DFT results

Task: estimate the PBEsol result for orthorhombic YInGa2N4 [Pmmm].
Answer: mean atomic volume 11.8 Å^3/atom